First-principles data

According to r²SCAN+rVV10, a single Mg adatom on bare α-quartz SiO2(0001), closed by siloxane bridges has a nearest O neighbor distance in the transition-state geometry of the most favorable hop of 3.89 Å, an elevation above the unadsorbed surface's outermost atom at the activated state of the easiest hop of 3.56 Å, a Bader charge at the saddle point of the lowest-barrier hop of 0.04 e and an unsigned Hirshfeld spin moment of the adatom in the transition state for the easiest hop of 0.00 μ_B.
According to r²SCAN ΔSCF on r²SCAN+rVV10 geometries, a Mo atom (in Cl3MoO; bonded to O and 3 Cl, and to 2 Ru of the surface) of reacted MoOCl4 (split into Cl3MoO (on Al and Ru) and Cl (on Al and Ru)) on bare RuAl(110) (coverage 1.00 per nm²) (remark: its lab check passed, but had no case like this; its calibration, in a metal, may not carry over; other products may be lower; less sure for a transition metal in a compound) has a Mo 3d5/2 core-electron binding energy (CEBE) from E$_{F}$ on a scale anchored to one measured line of 229.25 eV.
According to optB88-vdW//rev-vdW-DF2, HCHO* dissociation to HCO* + H* on F/Ir(111) with 13.6 F atoms/nm² (surface cell area 1.03 nm²) (remark: not checked against measurements) has a reaction energy E$_{rxn}$, non-interacting separate adsorbates of -0.21 eV.
At the harmonic transition-state theory on r²SCAN+rVV10//rev-vdW-DF2 level, the decomposition of CHNH$_{2}$* to NH$_{2}$* + CH* on the Si-terminated (10$\bar{1}$1) facet of hexagonal-phase MoSi$_{2}$ (remark: the same calculation in rev-vdW-DF2 missed its lab check on barriers) shows a log10 of the forward rate constant in s⁻¹ at 200 °C of 6.1, a log10 of the forward rate constant in s⁻¹ at 300 °C of 7.4, a log10 of the forward rate constant in s⁻¹ at 400 °C of 8.3 and a common logarithm of the rate constant of the back reaction in s⁻¹ per site, at 300 °C and unit coverages of -4.9.
At the one-shot HSE06 on r²SCAN+rVV10 orbitals and geometries level, a T-phase (P42/nmc) HfO$_{2}$ (100) film with 8 layers of metal ions and vacuum on both sides (H$_{2}$O adsorbed on both surfaces at 4 per 37 Å² each, indexed to lattice parameters 3.6, 3.6 and 5.2 Å) (remark: not checked against measurements; it may have no barrier to the lower form; some molecules are loosely bound and turn easily; sensitive to the arrangement of H; only metastable; the k-mesh can miss a band edge) shows an ionisation energy on the higher-vacuum-level side of 8.00 eV, an IE (lower-E$_{vac}$ face) of 7.42 eV, an electron affinity χ on the side with the higher vacuum level of 1.88 eV, an electron affinity E$_{ea}$ of the termination with the lower vacuum energy of 1.29 eV and a calculated band gap E$_{g}$ (counting any surface states) of 6.12 eV.
At the r²SCAN+rVV10 level, a freestanding ZrO$_{2}$ membrane with (211) faces and 5 cation layers, derived from the antipolar orthorhombic Pbca polymorph (bare slab, Miller indices for a 10.1 × 5.3 × 5.1 Å cell) (remark: not checked against measurements) shows an ECN of cation layer 1 from each surface, averaged over the two sides of 5.7, an ECN of cation layer 2 from each surface, averaged over the two sides of 6.8 and an ECN of cation layer 3 from each surface, averaged over the two sides of 6.8.
According to LAK on r²SCAN geometries, a Ga atom (bonded to 5 O; 3.08 Å from the defect) at interstitial H (charge -1; as a hydroxyl; nearest metals Ga at 2.6 Å, Ga at 2.6 Å, In at 2.8 Å, Ga at 3.1 Å and Ga at 3.1 Å) in a-InGaO (In:Ga = 1:5) (remark: such values missed their lab check; a learned potential made the glass; metals trap two of the electrons, and in HSE06 such forms are almost never as stable as charge +1) has a ⁷¹Ga QCC (C_Q) of 17.2 MHz.
According to ωB97M-V/SMD//B3LYP-D4 with no outer waters, aqueous [Ga(C3H4N2)(H2O)5]³⁺ (octahedral, singlet, ligand bound by 1 ring N, protonated at ring N; ligand, in any protonation state: pyrazole) has a HOMO energy of -10.309 eV, an energy of the lowest unoccupied molecular orbital (which may be diffuse) of 0.139 eV, a ΔE$_{solv}$ (continuum model) of -1845.6 kJ mol⁻¹ and a dipole moment μ about the centre of mass of 13.35 D.